{"compound": "Lu4Se3S", "space_group": "R-3m", "method": "r²SCAN", "formation energy [eV per atom]": -1.84}
{"compound": "TlPaO4", "space_group": "P4/nbm", "method": "r²SCAN", "formation energy [eV per atom]": -2.54}
{"compound": "SnP3", "space_group": "R-3m", "method": "r²SCAN", "formation energy [eV per atom]": -0.03}
{"compound": "Cs2SnH2Br4", "space_group": "C2/m", "method": "r²SCAN", "formation energy [eV per atom]": -1.11}
{"compound": "SrHgAs2O7", "space_group": "P-1", "method": "r²SCAN", "formation energy [eV per atom]": -1.66}
{"compound": "BaNiS2", "space_group": "P4/nmm", "method": "r²SCAN", "formation energy [eV per atom]": -1.44}
{"compound": "La2TiO4S", "space_group": "Imm2", "method": "r²SCAN", "formation energy [eV per atom]": -3.28}
{"compound": "BI3", "space_group": "P63/mmc", "measured": "BI3 (P63/m): formation enthalpy = -37 kJ/mol", "method": "r2SCAN+D4", "formation energy [eV per atom]": -0.01}
{"compound": "ThPa3Co4Sn4", "space_group": "C2", "system": "no spin", "method": "r²SCAN", "formation energy [eV per atom]": -0.40}
{"compound": "CsNa2Sb", "space_group": "Fm-3m", "method": "GGA-PBE", "formation energy [eV per atom]": -0.37}
{"compound": "K3InSbAs", "space_group": "Pmc21", "method": "r²SCAN", "formation energy [eV per atom]": -0.57}
{"compound": "Na2Tl", "space_group": "Immm", "method": "r²SCAN", "formation energy [eV per atom]": -0.11}